Computed values

trigonal Mn3TeCl4 (P3m1) was studied in r²SCAN+U+rVV10 (remark: the magnetic order is undecided), where its highest magnetic moment on any atom equals 4.54 μ_B, its volume magnetization μ0M equals 0.31 T and its magnetic energy difference ΔE = E_other − EFM (lowest-energy other order) equals -43 meV per magnetic atom.
Within r²SCAN, monoclinic KIr(PO4)2 (C2/m) is found to have a magnetic moment of 0.00 Bohr magnetons per atom.
tetragonal LiCuBe (P4/nmm) was studied in r²SCAN, where its magnetic moment equals 0.00 Bohr magnetons per atom.
Within r²SCAN, monoclinic KCuFe2Se4 (P2/c) is found to have a formation energy per atom of -0.66 eV/atom.
KGaH2 (Cmcm) was studied in r²SCAN, where its magnetic moment equals 0.00 Bohr magnetons per atom.
trigonal CuCoF6 (P321) was studied in r²SCAN, where its formation energy per atom equals -1.88 eV/atom.
Within a learned potential, on a structure that the potential relaxed and DFT didn't, trigonal Zr2AlAs2 (P-3m1) is found to have a volume after relaxation with a machine-learning interatomic potential instead of DFT of 20.10 A^3/atom, a MLFF formation energy E_form of the MLFF-optimised structure without DFT re-optimisation of -0.444 eV/atom and an energy relative to competing phases from a machine-learning potential, on a geometry optimized with the potential but not with DFT of 632 meV atom⁻¹.
Within r²SCAN+U, rhombohedral Ni9O8F2 (R-3m) (remark: the magnetic order is undecided) is found to have a highest magnetic moment on any atom of 1.69 μ_B and a volume magnetization μ0M of 0.13 T.
tetragonal Sr2CaWO6 (I4/m) was studied in r²SCAN+rVV10, where its mass density equals 6.01 g/cc, its decomposition energy ΔEd (compound minus competing phases) equals 16 meV atom⁻¹ and its E_coh equals 6.26 eV/atom.
Within r²SCAN+D3, monoclinic Cu2SiSe3 (Cc) is found to have a cell volume per atom of 20.3 A^3/atom.
Within r²SCAN, orthorhombic HgCdO2 (Cmcm) is found to have a mass density of 9.56 g/cc, a decomposition energy ΔEd (compound minus competing phases) of 33 meV atom⁻¹ and an E_coh of 2.62 eV/atom.
Within r²SCAN+U, orthorhombic chromium oxide hydroxide (CrO(OH)) (Pna21) (remark: the magnetic order is undecided) is found to have a magnetic moment of 0.75 Bohr magnetons per atom.